Computed values

tetragonal Cu5Zn4Al in P4/mmm; r2SCAN; elastic constant (C11): 150 GPa; elastic constant (C12): 132 GPa; elastic constant (C13): 128 GPa; elastic constant (C33): 150 GPa; elastic constant (C44): 103 GPa; elastic constant (C66): 104 GPa
KZrF5·H2O in P21/c; r2SCAN; distance to the next valence band: 0.00 eV
cubic LaMgAuSn in F-43m; r2SCAN; wavelength (dip in reflectance): 420 nm; reflectance (dip in reflectance): 51 %
orthorhombic SrCeO3; r²SCAN shifted to the HSE06 gap; onset of direct absorption at 1 per μm: 4.43 eV; theoretical onset above band gap: 0.21 eV; onset of direct absorption at 10 per μm: 4.62 eV; direct absorption at 589 nm: 0.00 per μm; efficiency of an ideal solar cell 0.5 μm thick by direct absorption: 0.0 %